First-principles data

We ran AM05 on zinc blende MgSe (F-43m) (under 1 GPa) and found that its volume is 26.5 A^3/atom.
When rhombohedral LuInSe<sub>2</sub> (R3m) (under biaxial strain of +1% in the (0001) plane, other dimensions fixed) is calculated with r2SCAN meta-GGA (remark: without LO-TO splitting), the ω<sub>max</sub>(Γ) is 166 1/cm.